{"compound": "W5Cr", "space_group": "Cmmm", "method": "r2SCAN", "imaginary part of the interband dielectric function at 0.5 eV": 99, "imaginary part of the interband dielectric function at 0.75 eV": 57, "imaginary part of the interband dielectric function at 1 eV": 33, "imaginary part of the interband dielectric function at 1.25 eV": 28, "imaginary part of the interband dielectric function at 1.5 eV": 29, "imaginary part of the interband dielectric function at 2 eV": 24}
{"compound": "Ba3Pd3Ge", "space_group": "Cmcm", "method": "r2SCAN", "imaginary part of the interband dielectric function at 3 eV": 8.5, "imaginary part of the interband dielectric function at 5 eV": 4.6}
{"compound": "La3Ag2Sn4", "space_group": "C2/m", "method": "r2SCAN", "imaginary part of the interband dielectric function at 3 eV": 14, "imaginary part of the interband dielectric function at 5 eV": 8.2}
{"compound": "Sr2PdAl6", "space_group": "P-3m1", "method": "r2SCAN", "imaginary part of the interband dielectric function at 0.5 eV": 66, "imaginary part of the interband dielectric function at 0.75 eV": 61, "imaginary part of the interband dielectric function at 1 eV": 45, "imaginary part of the interband dielectric function at 1.25 eV": 39, "imaginary part of the interband dielectric function at 1.5 eV": 28, "imaginary part of the interband dielectric function at 2 eV": 18}
{"compound": "Ti4MoC4", "space_group": "I4/m", "method": "r2SCAN", "imaginary part of the interband dielectric function at 3 eV": 16, "imaginary part of the interband dielectric function at 5 eV": 10}
{"compound": "NiRuRh", "space_group": "Imm2", "method": "r2SCAN", "imaginary part of the interband dielectric function at 3 eV": 18, "imaginary part of the interband dielectric function at 5 eV": 5.1}
{"compound": "ScMn3Rh4", "space_group": "Im-3m", "method": "r2SCAN", "imaginary part of the interband dielectric function at 0.5 eV": 52, "imaginary part of the interband dielectric function at 0.75 eV": 21, "imaginary part of the interband dielectric function at 1 eV": 19, "imaginary part of the interband dielectric function at 1.25 eV": 29, "imaginary part of the interband dielectric function at 1.5 eV": 25, "imaginary part of the interband dielectric function at 2 eV": 17}
{"compound": "Ba3Zn2Ga9", "space_group": "Immm", "method": "r2SCAN", "imaginary part of the interband dielectric function at 3 eV": 14, "imaginary part of the interband dielectric function at 5 eV": 4.8}